When the (11$\bar{2}$0) surface plane of MgCdPo$_2$ (R3m, no. 160) is calculated with DFT-r2SCAN (remark: on (11−20), C next to Cd, H to Cd and Po), the E$_a$(CH$_4$* dissociation, r2SCAN) is 2.46 eV, the DFT-r2SCAN reaction barrier for CH$_4$ dissociation starting from the free molecule and clean surface is 2.354 eV and the CH$_4$ dissociation TS energy (r2SCAN) is 2.35 eV. We ran DFT-r2SCAN on the (103) surface of ScZr2N3 (Immm) (remark: on (103), C next to Zr, H to N and Zr) and found that its E$_a$(CH$_4$* dissociation, r2SCAN) is 1.25 eV, its DFT-r2SCAN reaction barrier for CH$_4$ dissociation starting from the free molecule and clean surface is 1.124 eV and its CH$_4$ dissociation TS energy (r2SCAN) is 1.12 eV. When the (100) surface plane of Cr3Si-type Nb$_3$Os is calculated with DFT-r2SCAN (remark: on the Nb2Os side of (100), next to Nb), the E$_a$(CH$_4$* dissociation, r2SCAN) is 0.38 eV, the DFT-r2SCAN reaction barrier for CH$_4$ dissociation starting from the free molecule and clean surface is 0.185 eV, the CH$_4$ dissociated-state energy with the fragments next to each other (r2SCAN meta-GGA) is -0.80 eV and the CH$_4$ dissociation TS energy (r2SCAN) is 0.18 eV. We ran DFT-r2SCAN on the (110) surface plane of wurtz-stannite AgCd$_2$GaS$_4$ (remark: on (110), C next to Cd, H to Cd and S) and found that its E$_a$(CH$_4$* dissociation, r2SCAN) is 2.01 eV, its DFT-r2SCAN reaction barrier for CH$_4$ dissociation starting from the free molecule and clean surface is 1.872 eV and its CH$_4$ dissociation TS energy (r2SCAN) is 1.87 eV. When the (11-21) surface of LaAuIn (P-62m) is calculated with DFT-r2SCAN (remark: on the AuIn side of (11−21), C next to La, H to In and La), the E$_a$(CH$_4$* dissociation, r2SCAN) is 1.03 eV, the DFT-r2SCAN reaction barrier for CH$_4$ dissociation starting from the free molecule and clean surface is 0.816 eV, the CH$_4$ dissociated-state energy with the fragments next to each other (r2SCAN meta-GGA) is 0.22 eV and the CH$_4$ dissociation TS energy (r2SCAN) is 0.82 eV. We ran DFT-r2SCAN on the (100) surface of K7Al2Sb5 (P21/m) (remark: on (100), C next to K, H to K and Sb) and found that its E$_a$(CH$_4$* dissociation, r2SCAN) is 1.43 eV, its DFT-r2SCAN reaction barrier for CH$_4$ dissociation starting from the free molecule and clean surface is 1.314 eV, its CH$_4$ dissociated-state energy with the fragments next to each other (r2SCAN meta-GGA) is 1.12 eV and its CH$_4$ dissociation TS energy (r2SCAN) is 1.31 eV. When the (010) surface plane of marcasite-type CuSe$_2$ is calculated with DFT-r2SCAN (remark: on (010), nearest to Se), the E$_a$(CH$_4$* dissociation, r2SCAN) is 2.65 eV, the DFT-r2SCAN reaction barrier for CH$_4$ dissociation starting from the free molecule and clean surface is 2.575 eV and the CH$_4$ dissociation TS energy (r2SCAN) is 2.58 eV. We ran DFT-r2SCAN on the (010) surface plane of Hf$_5$Sn$_2$ intermetallic (Cmcm, no. 63) (remark: on the first side of (010), next to Hf) and found that its E$_a$(CH$_4$* dissociation, r2SCAN) is 1.11 eV, its DFT-r2SCAN reaction barrier for CH$_4$ dissociation starting from the free molecule and clean surface is 0.927 eV, its CH$_4$ dissociated-state energy with the fragments next to each other (r2SCAN meta-GGA) is -0.15 eV and its CH$_4$ dissociation TS energy (r2SCAN) is 0.93 eV.